PBE gives the (110) surface of SiO2 in I-4 (6.3 Å film) an E_vac − E_VBM of 8.13 eV. In experiments on SiO2 (amorphous), the ionisation energy is 9.4 eV.

HSE06@PBE gives a (11-20) film of InAl2N3 (about 10 Å thick (on the ordered crystal's own axes), with Y for the outermost In) an E_vac − E_VBM of 4.80 eV.

PBE predicts that the (11-20) face of ZnSiP2 in P3m1 (film thickness 3.7 Å) has an E_vac − E_VBM of 5.75 eV.

LDA predicts that the (001) surface of PbCl2-type ThS2 in Pnma (12.8 Å film) has an E_vac − E_VBM of 5.36 eV.